r2SCAN molecular dynamics gives the recoil ejection of N from the surface of GaN(10-10) surface without adsorbates (outward normal impulse on an outermost nitrogen atom bound to the surface via 3 gallium neighbors, 0.99 nm² simulation cell at 0 K) (remark: not checked against measurements; a weaker kick sends it skimming sideways, and might free it in the end; from the kinematics of one elastic head-on hit from behind, so not a sputtering threshold) an incident He ion energy Ei at which T_max reaches the recoil threshold of 11.5 eV, an incident Ne ion energy Ei at which T_max reaches the recoil threshold of 8.23 eV, an incident Ar ion energy Ei at which T_max reaches the recoil threshold of 10.4 eV, an incident Kr ion energy Ei at which T_max reaches the recoil threshold of 16.2 eV, an incident Xe ion energy Ei at which T_max reaches the recoil threshold of 22.9 eV and a critical electron-beam energy for recoil ejection of 48.5 keV.
r2SCAN molecular dynamics gives the recoil ejection of Al from the surface of bare AlN(10-10) (kick 25° from the outward normal at a random open azimuth to the Al atom, which has 3 Al-N bonds to the surface and lies 0.21 Å below the highest atom, 0.93 nm² cell at 0 K) (remark: not checked against measurements; a weaker kick sends it skimming sideways, and might free it in the end; from the kinematics of one elastic head-on hit from behind, so not a sputtering threshold) an incident He ion energy Ei at which T_max reaches the recoil threshold of 33.6 eV, an incident Ne ion energy Ei at which T_max reaches the recoil threshold of 15.5 eV, an incident Ar ion energy Ei at which T_max reaches the recoil threshold of 15.7 eV, an incident Kr ion energy Ei at which T_max reaches the recoil threshold of 20.5 eV, an incident Xe ion energy Ei at which T_max reaches the recoil threshold of 26.8 eV and a critical electron-beam energy for recoil ejection of 161 keV.
r2SCAN molecular dynamics gives the recoil ejection of Cl from the surface of initially bare Al(111), then modified (added Cl: 14.5 per nm²) (kick along the outward normal to the Cl atom, which has 1 Cl-Al bond to the surface and is outermost, 0.83 nm² cell at 0 K) (remark: this method missed its lab check on differences between elements' cohesive energies; from the kinematics of one elastic head-on hit from behind, so not a sputtering threshold) an incident He ion energy Ei at which T_max reaches the recoil threshold of 11.4 eV, an incident Ne ion energy Ei at which T_max reaches the recoil threshold of 4.48 eV, an incident Ar ion energy Ei at which T_max reaches the recoil threshold of 4.16 eV, an incident Kr ion energy Ei at which T_max reaches the recoil threshold of 4.95 eV, an incident Xe ion energy Ei at which T_max reaches the recoil threshold of 6.18 eV and a critical electron-beam energy for recoil ejection of 63.0 keV.
r2SCAN molecular dynamics gives the recoil ejection of H from the surface of amorphous Si2N2O with 1.7 NH2, 3.4 OH and 3.4 NH per nm² (H coordinated to 1 O of the surface, topmost atom 1.06 Å higher, H kicked straight out along the normal, lateral cell area 1.18 nm², 0 K) (remark: not checked against measurements; a weaker kick sends it skimming sideways, and might free it in the end; a learned potential made the glass; from the kinematics of one elastic head-on hit from behind, so not a sputtering threshold) an incident He ion energy Ei at which T_max reaches the recoil threshold of 11.2 eV, an incident Ne ion energy Ei at which T_max reaches the recoil threshold of 39.6 eV, an incident Ar ion energy Ei at which T_max reaches the recoil threshold of 74.7 eV, an incident Kr ion energy Ei at which T_max reaches the recoil threshold of 153 eV, an incident Xe ion energy Ei at which T_max reaches the recoil threshold of 237 eV and a critical electron-beam energy for recoil ejection of 3.29 keV.
r2SCAN molecular dynamics gives the recoil ejection of F from the surface of pristine Mo(100) after an uptake of 5.1 F atoms nm⁻² (outward normal impulse on an outermost fluorine atom bound to the surface via 2 molybdenum neighbors, 0.79 nm² simulation cell at 0 K) (remark: this method missed its lab check on differences between elements' cohesive energies; the fragment may still share charge with the slab where its flight was stopped; r2SCAN probably overstates the slab's magnetism; from the kinematics of one elastic head-on hit from behind, so not a sputtering threshold) an incident He ion energy Ei at which T_max reaches the recoil threshold of 10.1 eV, an incident Ne ion energy Ei at which T_max reaches the recoil threshold of 5.83 eV, an incident Ar ion energy Ei at which T_max reaches the recoil threshold of 6.67 eV, an incident Kr ion energy Ei at which T_max reaches the recoil threshold of 9.67 eV, an incident Xe ion energy Ei at which T_max reaches the recoil threshold of 13.2 eV and a critical electron-beam energy for recoil ejection of 48.2 keV.
r2SCAN molecular dynamics predicts that the recoil ejection of In from the surface of amorphous InGaZnO4 after 7.7 per nm² O-to-2 F replacements on the bare surface (out-of-plane outward kick to In, surface bonds 2 In-O and 4 In-F, 1.78 Å below the highest atom, 1.16 nm² cell, T 0 K) (remark: not checked against measurements; may be off, as the trajectory didn't conserve energy well; it passes close to another atom; a learned potential made the glass; from the kinematics of one elastic head-on hit from behind, so not a sputtering threshold) has an incident He ion energy Ei at which T_max reaches the recoil threshold of 65.2 eV, an incident Ne ion energy Ei at which T_max reaches the recoil threshold of 16.7 eV, an incident Ar ion energy Ei at which T_max reaches the recoil threshold of 11.1 eV, an incident Kr ion energy Ei at which T_max reaches the recoil threshold of 8.71 eV, an incident Xe ion energy Ei at which T_max reaches the recoil threshold of 8.53 eV and a critical electron-beam energy for recoil ejection of 335 keV.
r2SCAN molecular dynamics predicts that the recoil ejection of H from the surface of pristine Cu(111) after an uptake of 1.5 H atoms nm⁻² (outward normal impulse on an outermost hydrogen atom bound to the surface via 3 copper neighbors, 0.66 nm² simulation cell at 0 K) (remark: this method missed its lab check on differences between elements' cohesive energies; from the kinematics of one elastic head-on hit from behind, so not a sputtering threshold) has an incident He ion energy Ei at which T_max reaches the recoil threshold of 4.13 eV, an incident Ne ion energy Ei at which T_max reaches the recoil threshold of 14.6 eV, an incident Ar ion energy Ei at which T_max reaches the recoil threshold of 27.6 eV, an incident Kr ion energy Ei at which T_max reaches the recoil threshold of 56.5 eV, an incident Xe ion energy Ei at which T_max reaches the recoil threshold of 87.8 eV and a critical electron-beam energy for recoil ejection of 1.22 keV.
r2SCAN molecular dynamics gives the recoil ejection of H from the surface of HCl-modified Ge(100) (4.7 HCl nm⁻² added to the bare p(2×2) buckled-dimer surface) (H coordinated to 1 Ge of the surface, topmost atom 0.50 Å higher, H kicked straight out along the normal, lateral cell area 1.28 nm², 0 K) (remark: this method missed its lab check on differences between elements' cohesive energies; from the kinematics of one elastic head-on hit from behind, so not a sputtering threshold) an incident He ion energy Ei at which T_max reaches the recoil threshold of 5.12 eV, an incident Ne ion energy Ei at which T_max reaches the recoil threshold of 18.1 eV, an incident Ar ion energy Ei at which T_max reaches the recoil threshold of 34.3 eV, an incident Kr ion energy Ei at which T_max reaches the recoil threshold of 70.0 eV, an incident Xe ion energy Ei at which T_max reaches the recoil threshold of 109 eV and a critical electron-beam energy for recoil ejection of 1.51 keV.
r2SCAN molecular dynamics predicts that the recoil ejection of Hf from the surface of amorphous HfO2 after 2.5 per nm² O-to-2 Br replacements on the bare surface (out-of-plane outward kick to Hf, surface bonds 3 Hf-O and 4 Hf-Br, 1.62 Å below the highest atom, 1.19 nm² cell, T 0 K) (remark: not checked against measurements; may be off, as the trajectory didn't conserve energy well; it passes close to another atom; a learned potential made the glass; from the kinematics of one elastic head-on hit from behind, so not a sputtering threshold) has an incident He ion energy Ei at which T_max reaches the recoil threshold of 139 eV, an incident Ne ion energy Ei at which T_max reaches the recoil threshold of 32.7 eV, an incident Ar ion energy Ei at which T_max reaches the recoil threshold of 19.9 eV, an incident Kr ion energy Ei at which T_max reaches the recoil threshold of 13.7 eV, an incident Xe ion energy Ei at which T_max reaches the recoil threshold of 12.2 eV and a critical electron-beam energy for recoil ejection of 608 keV.